Computed values

Task: estimate the r2SCAN result for a substitutional tungsten impurity at the aluminum site (W$_{\mathrm{Al}}$) in Al$_{7}$BN$_{8}$ (Cm) (ordered-alloy cell, site 4b, N coordination number 4, mean interatomic distance to these N atoms 1.90 Å).
Answer: shortest W–N separation, defect charge +3 1.81 Å, off-centre displacement of the W atom at charge +3 0.13 Å, shortest W–N separation, defect charge +2 1.82 Å, off-centre displacement of the W atom at charge +2 0.16 Å, shortest W–N separation, defect charge +1 1.94 Å and off-centre displacement of the W atom at charge +1 0.19 Å

Task: estimate the DD-RSH-CAM result for a substitutional tungsten impurity at the gallium site (W$_{\mathrm{Ga}}$) in alpha-GaN.
Answer: shortest W–N separation, defect charge +3 1.86 Å, off-centre displacement of the W atom at charge +3 0.03 Å, shortest W–N separation, defect charge +2 1.91 Å, off-centre displacement of the W atom at charge +2 0.06 Å, shortest W–N separation, defect charge +1 1.97 Å and off-centre displacement of the W atom at charge +1 0.09 Å

Q: What does HSE06 give for W on In's site in InAl7N8 (Cm) (an ordered alloy)?
A: The shortest W–N separation, defect charge 0 is 1.98 Å, the off-centre displacement of the W atom at charge 0 is 0.23 Å, the shortest W–N separation, defect charge -1 is 2.01 Å and the off-centre displacement of the W atom at charge -1 is 0.22 Å.